DFT results

Compound, Space group, Case, Functional, Result
zinc hydroxide fluoride, R3m, -, the Bethe-Salpeter equation (on r2SCAN's bands), S_1 exciton binding energy (BSE) 0.823 eV; E(first bright exciton) − E(S_1) 0.000 meV; total oscillator strength per unit volume of the lowest-energy bright exciton 0.68 per nm³; lowest bright exciton oscillator strength for optimally polarised light 1.0 per nm³; exciton singlet–triplet splitting 114.9 meV
Ca3AsBr3, Pm-3m, -, the Bethe-Salpeter equation (on r2SCAN's bands), S_1 exciton binding energy (BSE) 0.218 eV; E(first bright exciton) − E(S_1) 7 meV; offset above S_1 of the lowest singlet exciton that is not optically dark 7 meV; total oscillator strength per unit volume of the lowest-energy bright exciton 0.83 per nm³; lowest bright exciton oscillator strength for optimally polarised light 0.8 per nm³
Zn2SiH2F6, Cmce, -, the Bethe-Salpeter equation (on r2SCAN's bands), S_1 exciton binding energy (BSE) 2.105 eV; E(first bright exciton) − E(S_1) 0.000 meV; offset above S_1 of the lowest singlet exciton that is not optically dark 0.000 meV; total oscillator strength per unit volume of the lowest-energy bright exciton 5.47 per nm³; lowest bright exciton oscillator strength for optimally polarised light 16.4 per nm³; exciton singlet–triplet splitting 548.3 meV
Sn(NH3)F2, Cm, -, the Bethe-Salpeter equation (on r2SCAN's bands), S_1 exciton binding energy (BSE) 1.178 eV; E(first bright exciton) − E(S_1) 0.000 meV; total oscillator strength per unit volume of the lowest-energy bright exciton 3.33 per nm³; lowest bright exciton oscillator strength for optimally polarised light 10.0 per nm³; exciton singlet–triplet splitting 1462.0 meV
K7O2Br3, I4/mmm, -, the Bethe-Salpeter equation (on r2SCAN's bands), S_1 exciton binding energy (BSE) 0.658 eV; E(first bright exciton) − E(S_1) 0.000 meV; total oscillator strength per unit volume of the lowest-energy bright exciton 0.17 per nm³; lowest bright exciton oscillator strength for optimally polarised light 0.3 per nm³; exciton singlet–triplet splitting 21.5 meV
CsCoTi2O6, P-31m, -, the Bethe-Salpeter equation (on r2SCAN's bands), S_1 exciton binding energy (BSE) 1.898 eV; E(first bright exciton) − E(S_1) 1074 meV; offset above S_1 of the lowest singlet exciton that is not optically dark 1074 meV; total oscillator strength per unit volume of the lowest-energy bright exciton 0.75 per nm³; lowest bright exciton oscillator strength for optimally polarised light 1.1 per nm³; exciton singlet–triplet splitting 655.1 meV
K2PdCl4, P4/mmm, -, the Bethe-Salpeter equation (on r2SCAN's bands), S_1 exciton binding energy (BSE) 2.423 eV; E(first bright exciton) − E(S_1) 2066 meV; exciton singlet–triplet splitting 577.6 meV
ZrGe2TeF6, Amm2, -, the Bethe-Salpeter equation (on r2SCAN's bands), S_1 exciton binding energy (BSE) 0.496 eV; exciton singlet–triplet splitting 174.1 meV
BaBC3N3, R-3c, gap: HSE06, the Bethe-Salpeter equation (on r2SCAN's bands), S_1 exciton binding energy (BSE) 1.195 eV; E(first bright exciton) − E(S_1) 775 meV; total oscillator strength per unit volume of the lowest-energy bright exciton 2.11 per nm³; lowest bright exciton oscillator strength for optimally polarised light 3.2 per nm³; exciton singlet–triplet splitting 165.5 meV
Cs2TiSe3, Cmcm, -, the Bethe-Salpeter equation (on r2SCAN's bands), S_1 exciton binding energy (BSE) 0.520 eV; E(first bright exciton) − E(S_1) 27 meV; offset above S_1 of the lowest singlet exciton that is not optically dark 27 meV; total oscillator strength per unit volume of the lowest-energy bright exciton 1.11 per nm³; lowest bright exciton oscillator strength for optimally polarised light 3.3 per nm³
Sc(NH2)3, P-1, -, the Bethe-Salpeter equation (on r2SCAN's bands), S_1 exciton binding energy (BSE) 1.451 eV; E(first bright exciton) − E(S_1) 0.000 meV; offset above S_1 of the lowest singlet exciton that is not optically dark 0.000 meV; total oscillator strength per unit volume of the lowest-energy bright exciton 1.85 per nm³; lowest bright exciton oscillator strength for optimally polarised light 5.6 per nm³; exciton singlet–triplet splitting 89.6 meV
KAgSc2O4, P-3m1, -, the Bethe-Salpeter equation (on r2SCAN's bands), S_1 exciton binding energy (BSE) 0.554 eV; E(first bright exciton) − E(S_1) 0.000 meV; total oscillator strength per unit volume of the lowest-energy bright exciton 6.61 per nm³; lowest bright exciton oscillator strength for optimally polarised light 9.9 per nm³; exciton singlet–triplet splitting 83.3 meV